GaAlAs2 [Pmc2_1, no. 26], (010)-oriented surface, 6.9 Å film by DFT-PBE => ionisation energy 5.12 eV